Computed values

crystal  symmetry  system  functional  remark  initial-state Zr 3d binding-energy shift from the perfect crystal (one atom 2.8 Å from the defect's centre) [eV]  initial-state Zr 3d binding-energy shift from the perfect crystal (one atom 3.0 Å from the defect's centre) [eV]  initial-state Hf 4f binding-energy shift from the perfect crystal (one atom 4.2 Å from the defect's centre) [eV]  initial-state Zr 3d binding-energy shift from the perfect crystal (one atom 4.8 Å from the defect's centre) [eV]  initial-state Zr 3d binding-energy shift from the perfect crystal (one atom 5.1 Å from the defect's centre) [eV]
ordered Hf0.5Zr0.5O2  Pc  Ga–Ta defect pair (Ga_{Hf}–Ta_{Hf}), ferroelectric orthorhombic phase with alternating (001) planes of Hf and Zr, q = -2  r²SCAN  such values missed their lab check, which had only other elements  -0.36  -0.41  -0.58  -0.40  -0.46